DFT results

Au2ZnAgPd4In4 in Cm by BEEF-vdW -> E_f -0.29 eV atom⁻¹
MoPd6Al intermetallic in P4/mmm, #123, neutral palladium vacancy (VPd) (next to 4 Al and 8 Pd), supercell size: 32 atoms, reference: pure elements by OFR2 (remark: doubtful: it includes the strain energy of another functional's geometry) -> formation enthalpy 1.66 eV